Simulation summary

* Bi at the Σ5 (310)[001] symmetric tilt grain boundary in bcc Mo, one solute atom per 0.78 nm²: DFT (r2SCAN) (remark: not checked against measurements) free-surface segregation energy from a substitutional site in bulk Mo (negative if bound) (solute left where the cleavage finds it) -4.73 eV
* Al-segregated Mo(110)/Ti(0001) coincidence interface, Γ = 1/1.05 atoms/nm², 15:14 interface supercell, twisted by 0.4°, Ti lattice strained 1.4% and -0.6%: DFT (r2SCAN) (remark: not checked against measurements; an idealized interface, with no sites tried inside the Ti; the partner has distorted; a lower, rearranged form isn't counted; may depend strongly on the coverage; the host has moments that may be an artifact) free-surface segregation energy from a substitutional site in bulk Mo (negative if bound) (solute on the Mo fracture surface) -0.76 eV